DFT results

Al4YLa3 (P4/mmm) was studied in r2SCAN, where its elastic constant C11 equals 73.3 GPa, its elastic constant C12 equals 45.3 GPa, its elastic constant C13 equals 43.5 GPa, its elastic constant C33 equals 76.1 GPa, its elastic constant C44 equals 53.2 GPa and its elastic constant C66 equals 58.3 GPa.

AlMo2V (Ama2) was studied in r2SCAN, where its elastic constant C44 equals 143 GPa, its elastic constant C55 equals 95.7 GPa and its elastic constant C66 equals 98.4 GPa.